When the (110) surface of Sc4ZrRh5 [P4/mmm] (9.0 Å film) is calculated with r2SCAN meta-GGA, the surface energy σ is 1.70 J/m^2.